rock salt Al0.75Sc0.25N with Y on 2.08% of the cation sites, stress-free, one quasi-random Al35Sc12YN48 cell by DFT (PBEsol) (remark: the same calculation in r2SCAN+rVV10 missed its lab check) -> energy relative to the wurtzite phase 86.9 meV per formula unit
methylated amorphous SiO2 (a model of SiOCH), with 2.8 Si-CH3 and 1.4 OH per nm², inhibitor layer of butyltrihydroxysilane (bound by Si(nBu)(OH)3 → SiC4H11O3* + H*, opening a bond of the surface), 1.45 nm² cell by r2SCAN+rVV10 (remark: this method missed its lab check on layers' densities and losses; one patch of a glass that a learned potential made; the slab may have a lower form) -> reaction energy per added molecule (from 0 to 0.7 per nm²) -1.63 eV, reaction energy per added molecule (from 0.7 to 1.4 per nm²) -1.92 eV, reaction energy per added molecule (from 1.4 to 2.1 per nm²) -1.58 eV, reaction energy per added molecule (from 2.1 to 2.8 per nm²) -1.50 eV
N-substituted m-phase HfO2 (P21/c) with an anion-site N fraction of 3.12% and a compensating O-vacancy fraction of 1.56%, lattice-matched to the (001) plane of the polar phase at +2% biaxial strain, in its own lowest-energy orientation, Hf32O61N2 supercell by r2SCAN+rVV10 -> mean Bader charge of Hf 2.71 e, mean Bader charge of N -1.76 e, mean Bader charge of O -1.36 e
SiHCl3 over a complete fcc-hollow H adlayer on Ru(0001), coverage 0.99 × 10¹⁴ cm⁻², molecular state by r2SCAN+rVV10 (remark: not checked against measurements) -> adsorption energy (negative if bound) -0.42 eV
reaction Mo(N(CH3)2)3(NH2)* → Mo(N(CH3)2)3* + NH2* on Mo/N-terminated β-Mo2N(001) by optB88-vdW//rev-vdW-DF2 (remark: the same calculation in rev-vdW-DF2 missed its lab check) -> activation barrier from the adsorbed reactant 0.49 eV
titanium nitride, C on the N site complexed with a vacant N site, in the lowest-energy configuration along its migration path by RPBE (remark: a rival form or path lies close; not checked against measurements) -> lowest principal value of the elastic dipole (positive if it expands the crystal) 1.3 eV, middle principal value of the elastic dipole (positive if it expands the crystal) 1.6 eV, highest principal value of the elastic dipole (positive if it expands the crystal) 1.6 eV
gaseous BCl2(OSiH3), name: dichloro(siloxy)borane by ωB97M-V//ωB97X-D3(BJ) (remark: not checked against measurements) -> vertical ionization energy 11.53 eV, adiabatic ionization energy 10.68 eV
gaseous RuMe(CO)⁺, triplet, cation of: carbonyl(methyl)ruthenium by ωB97X-D3(BJ) -> shortest Ru-C distance (center to ligand) 1.878 Å, longest Ru-C distance (center to ligand) 1.990 Å, C-Ru-C angle 93 degrees
insertion channel of the gas-phase SiCl2 + TiCl4 reaction leading to Ti(SiCl3)Cl3 by PW6B95-D3(BJ)//ωB97X-D3(BJ) (remark: the same calculation in ωB97M-V missed its lab check on transition metals' reaction enthalpies) -> reaction enthalpy at 298 K -78.0 kJ/mol
Rh(111) with adsorbed BHOC(CH3)(CHC(CH3)(O)) by RPBE//rev-vdW-DF2 (remark: the same calculation in rev-vdW-DF2 missed its lab check) -> formation energy (against BH3(g), H2O(g), CH4(g) and H2(g)) 4.57 eV
gas-phase dissociative electron attachment e⁻ + InMe(NH2)2 → InMe(NH2) + NH2⁻ by PBE0-D3(BJ)//ωB97X-D3(BJ) (remark: not checked against measurements) -> thermochemical threshold energy at 0 K 2.47 eV
gas-phase reaction BH2F → BH + HF by PBE0-D3(BJ) (remark: not checked against measurements) -> reaction enthalpy at 298 K 505.1 kJ/mol, reaction entropy at 298 K and 1 bar 123 J/(mol K)
the aqueous equilibrium [CuF3(H2O)3]⁻ ⇌ [CuF3(OH)(H2O)]²⁻ + H2O + H⁺ by r2SCAN-D4/SMD//B3LYP-D4 with 12 explicit outer waters (remark: the same calculation in ωB97M-V/SMD missed its lab check; the method's mean absolute error on like measurements is 2.6 log units) -> pKa at 25 °C 7.0
amorphous Ta2O5 with 4.7 OH per nm², reaction OH* + aniline → NHPh* + H2O, 1.27 nm² cell by rev-vdW-DF2//r2SCAN+rVV10 (remark: not checked against measurements; one patch of a glass that a learned potential made; the slab has a lower form) -> reaction energy (from the separated reactants to the adsorbed products) -0.30 eV, reaction energy (from the separated reactants to the separated products) 0.24 eV, desorption energy of the gaseous product 0.54 eV
(0001) surface of β-Si3N4 at initial F and NH coverages of 6.0 and 6.0 nm⁻², respectively, after substitution of 3 F for each of 4.0 N atoms per nm², periodic surface cell, 1.50 nm² in area by r2SCAN+rVV10 (remark: a rebuilt layer, which a real surface needn't reach; from a provisional projection) -> mean ICOHP of the intact back bonds to N before the modification (lifted surface Si bonded to 1 F of the added atoms) -8.20 eV, mean ICOHP of the intact back bonds to N after the modification (lifted surface Si bonded to 1 F of the added atoms) -8.51 eV
the gas-phase reaction SiH3OH → SiHOH + H2 by PBE0-D3(BJ) (remark: the same calculation in ωB97M-V missed its lab check on main-group barriers) -> activation enthalpy at 298 K (one step) 254.7 kJ/mol, activation entropy at 298 K and 1 bar (one step) 3 J/(mol K)
amorphous indium-gallium oxide (1:1 In:Ga), In atom (with a share of the trapped electrons; neighbours O at 2.09, 2.10, 2.19 and 2.21 Å; nearest metal Ga at 2.97 Å; 1.91 Å from the defect) at an O vacancy (charge 0; the missing O was bonded to 2 In and 1 Ga; nearest metals Ga at 1.7 Å, In at 1.9 Å, In at 2.0 Å, Ga at 3.7 Å and In at 3.7 Å) by r2SCAN meta-GGA (remark: such values missed their lab check, which had only other elements; a learned potential made the glass; the structure isn't a minimum in HSE06) -> quadrupole coupling C_Q of ¹¹⁵In 216 MHz, field-gradient asymmetry η 0.57
*CH3CHO → *CH3CO + *H over Mo(110) by harmonic transition-state theory on rev-vdW-DF2 (remark: this method missed its lab check on barriers) -> log10 of the forward rate constant in s⁻¹ (200 °C) 11.2, log10 of the forward rate constant in s⁻¹ (300 °C) 11.6, log10 of the forward rate constant in s⁻¹ (400 °C) 11.9, log10 of the backward rate constant in s⁻¹ (300 °C, per site at unit coverages) 5.5, log10 of the reaction probability per collision from the gas (300 °C) 0.0
gas-phase reaction MoH2Cp2 + HOSiH2OSiH2OH → MoH(OSiH2OSiH2OH)Cp2 + H2, path: proton relay through the neighboring OH; second reactant: a molecular model of a pair of neighbouring silanols; surface modeled: silica by transition-state theory with Eckart tunneling on ωB97M-V//ωB97X-D3(BJ) (remark: not checked against measurements; the direct proton transfer may be lower) -> log10 of the reaction probability per collision (100 °C, high-pressure limit) -28.7, log10 of the reaction probability per collision (200 °C, high-pressure limit) -24.1, log10 of the reaction probability per collision (300 °C, high-pressure limit) -21.1, log10 of the reaction probability per collision (400 °C, high-pressure limit) -19.0
thermal ALD of WSi2 on Si-terminated tetragonal WSi2(112) from WBr5, then SiH3N(CH3)2, doses: 10 Pa for 2 s then 100 Pa for 10 s, with 5 s purges by a mean-field microkinetic model on optB88-vdW//rev-vdW-DF2 (worse than guessing on published processes) (remark: this model missed its lab check; growth from the precursor alone may be false; some by-products' volatility is assumed; saturation is unsure, as dense layers rebuild the surface; no growth of WSi2; that may be false, as this functional puts deposition too far uphill; the outcome rests on a by-product's vapour pressure, which is very unsure) -> net Si growth per cycle (200 °C) 0.0075 atoms/nm², net W growth per cycle (200 °C) 0.088 atoms/nm²
ditungsten nitride (I41/amd, No. 141), randomly located tungsten vacancy defects (V_W), 12.0 defects per 100 lattice sites, i.e. 18% of the W sublattice, static lattice, directionally averaged by LDA + Kubo-Greenwood on PBEsol geometries (remark: not checked against measurements) -> residual resistivity 188 μΩ cm, residual resistivity per defect concentration 16 μΩ cm per % of sites
the gas-phase dissociative electron attachment e⁻ + GaCl(OH2) → Ga(OH2) + Cl⁻ by ωB97M-V//ωB97X-D3(BJ) (remark: not checked against measurements) -> thermochemical threshold energy at 0 K 1.29 eV
solution-phase reaction HCl + Ga(OH)2(PH2)(H2O) → PH3 + GaCl(OH)2(H2O) (solvent: water), undissociated solutes at 1 mol L⁻¹ in pure water, no explicit solvent molecules by LC-ωPBE-D3(BJ)/SMD//B3LYP-D4 (remark: checked against only a few measurements) -> Gibbs energy of reaction at 25 °C -80.5 kJ/mol
monoclinic hafnium oxide, Mo interstitial, charge +3, spin 1/2, about C1 symmetry, nucleus: Hf with 7 O at 2.04 to 2.25 Å, 3.87 Å from the atom with the most spin by HSE06 hybrid DFT (remark: hardly checked against measurements for such a metal; the isotropic part lacks core polarization) -> principal ¹⁷⁷Hf hyperfine value (smallest in size) 8.15 MHz, principal ¹⁷⁷Hf hyperfine value (middle in size) 8.24 MHz, principal ¹⁷⁷Hf hyperfine value (largest in size) 10.2 MHz